First-principles data

Compound & Case & Theory & Remark & Result \\
\hline
amorphous Ga$_2$O$_3$ network & reaction Ga-O + HF → Ga-F + H-O of one molecule with one Ga-O bond, at one Ga–O–Ga linkage of 140°, 1.78 Å breaking bond selected for a low-energy final state, target Ga bonded to 4 O, leaving O to 2 Ga & PBE0-D3(BJ) on r2SCAN+rVV10 geometries & a learned potential made the glass & calculated band gap at Γ of the host cell before the molecule is added 4.38 eV \\
amorphous Zn$_2$SiO$_4$ network & reaction Zn-O + CH3OH → Zn-OCH3 + H-O of one molecule with one Zn-O bond, single representative site, r(Zn–O) = 1.97 Å, 4 O on the attacked Zn, 1 Si + 2 Zn on the leaving O, angles to the bond 117°/130° & r2SCAN+rVV10 & a learned potential made the glass; leaves out any barrier to the bond's final parting & calculated E$_g$(Γ) at the transition state 2.24 eV \\
amorphous GeS$_2$ network & reaction S-S + HCl → S-Cl + H-S of one molecule with one S-S bond, at one 2.06 Å bond picked for a low product, with the attacked S bonded to 1 S and 1 Ge, and the leaving S to 1 S and 1 Ge at an angle of 114° to the bond & PBE0-D3(BJ) on r2SCAN+rVV10 geometries & a learned potential made the glass & calculated band gap at Γ of the host cell before the molecule is added 2.72 eV; calculated zone-center band gap of the supercell with the intact molecule next to the reaction site 2.74 eV; calculated E$_g$(Γ) at the transition state 2.12 eV; calculated product-state energy gap of the cell at the Gamma point 2.71 eV \\
amorphous Si2N2O & reaction Si-N + HCl → Si-Cl + H-N of one molecule with one Si-N bond, at one 1.72 Å bond picked for a low transition state, with the attacked Si bonded to 1 O and 3 N, and the leaving N to 3 Si at angles of 87° and 122° to the bond & PBE0-D3(BJ) on r2SCAN+rVV10 geometries & a learned potential made the glass; the attacked bond doesn't fully break & calculated product-state energy gap of the cell at the Gamma point 4.97 eV \\
amorphous Y$_2$O$_3$ network & reaction Y-O + H2 → Y-H + H-O of one molecule with one Y-O bond, single representative site, r(Y–O) = 2.29 Å, 6 O on the attacked Y, 4 Y on the leaving O, angles to the bond 99°/114°/120° & r2SCAN+rVV10 & a learned potential made the glass & calculated band gap at Γ of the host cell before the molecule is added 4.20 eV \\
OSG (SiCOH) with a Si-CH$_2$-Si to Si-O-Si ratio of 1:3 (Si$_{32}$C$_{16}$O$_{48}$H$_{32}$ cell) & reaction Si-C + CH3OH → Si-OCH3 + H-C of one molecule with one Si-C bond, a single typical 1.85 Å bond between the attacked Si (bound to 2 O, 2 C) and the leaving C (bound to 2 H, 2 Si, angles to the bond 109°, 109°, 110°) & r2SCAN+rVV10 & the glass is a bond-switching model & calculated band gap at Γ of the host cell before the molecule is added 5.43 eV; calculated zone-center band gap of the supercell with the intact molecule next to the reaction site 5.51 eV; calculated E$_g$(Γ) at the transition state 5.29 eV; calculated product-state energy gap of the cell at the Gamma point 5.46 eV \\
amorphous Si$_4$O$_5$N$_2$ network & reaction Si-N + H2 → Si-H + H-N of one molecule with one Si-N bond, single representative site, d(Si–N) = 1.74 Å, attacked Si coordination: 2 O + 2 N, leaving N coordination: 3 Si, ∠Si–N–Si = 115° and 126° to the breaking bond & r2SCAN+rVV10 & a learned potential made the glass; the highest of 3 saddles & calculated E$_g$(Γ) at the transition state 3.93 eV \\
amorphous GeSe$_2$ network & reaction Se-Se + HCl → Se-Cl + H-Se of one molecule with one Se-Se bond, at one 2.4 Å bond picked for a low transition state, with the attacked Se bonded to 1 Ge and 1 Se, and the leaving Se to 1 Ge and 1 Se at an angle of 94° to the bond & r2SCAN+rVV10 & a learned potential made the glass; the highest of 2 saddles & calculated E$_g$(Γ) at the transition state 1.09 eV \\